Simulation summary

| Crystal | Symmetry | System | Theory | Remark | Work function [eV] | experiment |
|---|---|---|---|---|---|---|
| BP | P63/mmc | sheet, 5 layers | DFT-LDA | doubtful | 5.35 | - |
| WMoGeSi₃ | P4mm, tetragonal | (1 1 0) slab, 4.6 Å thick film | DFT (PBEsol) | - | 4.55 | - |
| TaNb3S8 | Cmmm | (100) surface, 12.7 Å film | WC | - | 4.99 | - |
| PtGe₂ | Pnnm, orthorhombic | (1 0 0) slab, 8.7 Å thick film | DFT (PBE) | - | 4.76 | - |
| MoP | - | film, in (101̄0) orientation,, approximately 8 Å thick, with C on the outermost P sites | DFT (PBEsol) | - | 4.32 | - |
| NiFe | Cmmm, orthorhombic | (0 1 0) slab, 10.8 Å thick film | DFT (PBE) | - | 4.61 | - |
| KHg2 | - | (110) film, about 9 Å thick | DFT-LDA | - | 3.16 | - |
| HfZrS3Te | Cm | sheet, 5 layers | DFT-LDA | doubtful | 5.31 | - |
| HfTiSSe3 | Pm | sheet, 2 layers | PBE+D3(BJ) | - | 5.36 | - |
| Pd₂Au₃Ag | C2/m, monoclinic | (0 1 0) slab, 12.8 Å thick film | DFT (PBEsol) | - | 4.94 | - |
| Li₅Mg | P6̄2m, hexagonal | (101̄0) slab, 9.1 Å thick film | RPBE | - | 2.37 | - |
| CaFe2PAs | I4mm | (100) surface, 5.7 Å film | DFT-LDA | doubtful | 4.34 | - |
| BiSbSTe₂ | Pm, monoclinic | (0 1 0) slab, 6.3 Å thick film | DFT (PBEsol) | doubtful | 4.83 | - |
| Si3C2Ge | C2 | (100) surface, 5.1 Å film | DFT-LDA | doubtful | 5.20 | - |
| CoNiGeSi | Pmm2, orthorhombic | (1 1 0) slab, 4.4 Å thick film | DFT-LDA | - | 4.99 | - |
| WSeTe | P6₃mc, hexagonal | two-dimensional crystal, 4-layer | r2SCAN+rVV10 | doubtful | 3.23 | - |
| Li₂PtSb | F4̄3m, cubic | (1 1 0) slab, 4.5 Å thick film | DFT (PBEsol) | - | 3.65 | - |
| Ta₄RuNi | I422, tetragonal | (1 0 0) slab, 12.5 Å thick film | DFT (PBE) | - | 4.02 | - |
| PdBr₂ | R3̄m, rhombohedral | two-dimensional crystal, 3-layer | r2SCAN meta-GGA | - | 5.64 | - |
| PdZrWS₆ | Cm, monoclinic | two-dimensional crystal, 2-layer | r2SCAN+rVV10 | doubtful | 6.04 | - |
| CoNiSi₄ | R3̄m, rhombohedral | (112̄0) slab, 7.5 Å thick film | AM05 | - | 4.95 | - |
| SiO₂ | - | film, in (110) orientation,, approximately 12 Å thick, with Se on the outermost O sites | DFT (PBE) | - | 3.42 | - |
| Fe₂ZrSi₂ | I4/mmm, tetragonal | (1 0 0) slab, 3.8 Å thick film | DFT (PBE) | doubtful | 4.59 | - |
| Co | - | (111) film, about 10 Å thick | DFT (PBEsol) | - | 5.20 | - |
| GaAl₂N₂As | I4̄m2, tetragonal | (1 0 0) slab, 10.1 Å thick film | DFT-LDA | - | 3.94 | - |
| InTe | - | film, in (001) orientation,, ~9 Å thick | DFT (PBE) | - | 4.62 | - |
| rock-salt TiN | Fm-3m | (110) surface, 7.4 Å film | DFT (PBE) | - | 3.04 | TiN (Fm-3m): work function = 3.74 eV (approximate value) |
| CoNiB₂ | Pmc2₁, orthorhombic | (0 1 0) slab, 7.8 Å thick film | DFT-LDA | - | 5.25 | - |
| gamma-TiCu | P4/nmm, tetragonal | (1 0 1) slab, 16.6 Å thick film | r2SCAN meta-GGA | - | 4.37 | - |
| VSnS₂Se₂ | Pm, monoclinic | two-dimensional crystal, 1L | PBE+D3(BJ) | doubtful | 5.38 | - |
| rutile VO2 | P42/mnm | (001) surface, 5.6 Å film | revPBE | - | 4.50 | VO2 (P21/c): work function = 4.81 eV |
| ordered NbAs₁.₅P₀.₅ | C2/m, monoclinic | (1 0 0) slab, 13.8 Å thick film | DFT (PBE) | - | 4.91 | - |